SevenNet-l3i5 (machine-learned potential) run on cubic Ga2OSc6 [Fm-3m], neutral Vac(O), relative to the pure elements, supercell of 36 atoms finished: formation energy = 6.50 eV